First-principles data

[r2SCAN+rVV10] ZnGaSbTe in R3m, #160: shear modulus = 30 GPa, Young's modulus = 76 GPa